monoclinic Sc₄Mn₅RuSn₂ (space group C2/m, No. 12) by r2SCAN => net magnetic moment μ 1.42 μ_B/atom
trigonal MnSeTe (space group P3m1, No. 156) by HSE06 => net magnetic moment μ 1.02 μ_B/atom
orthorhombic V₆Mo₃ZnSn₂ (space group Immm, No. 71) by PBEsol => net magnetic moment μ 0.29 μ_B/atom
cubic ScNiAs (space group F4̄3m, No. 216), with the lattice vectors of ScPdAs by HSE06 => net magnetic moment μ 0.00 μ_B/atom
Y2LuCrO (space group P4/mmm), at 15 GPa by LDA => net magnetic moment μ 0.55 μ_B/atom
Sc2CoAg (space group P4/mmm) by HSE06 (remark: doubtful) => net magnetic moment μ 0.27 μ_B/atom
orthorhombic MgMnPt₂ (space group Pmmm, No. 47), at p = 4.5 GPa by HSE12 => net magnetic moment μ 0.00 μ_B/atom
YMn2GeSi (space group I4mm) by HSE06 => net magnetic moment μ 1.58 μ_B/atom
cubic MnIn₁₂ (space group Im3̄, No. 204) by HSE06 => net magnetic moment μ 0.32 μ_B/atom
hexagonal manganese monotelluride (MnTe) (space group P6₃mc, No. 186), with the lattice vectors of CdTe by r2SCAN+rVV10 => net magnetic moment μ 2.50 μ_B/atom
defect chalcopyrite manganese gallium sulfide, -1.5% equibiaxial strain in (001) by r2SCAN+rVV10 => net magnetic moment μ 0.71 μ_B/atom
orthorhombic RuCoAl (space group Cmcm, No. 63), -0.8% equibiaxial strain in (001) by r2SCAN => net magnetic moment μ 0.89 μ_B/atom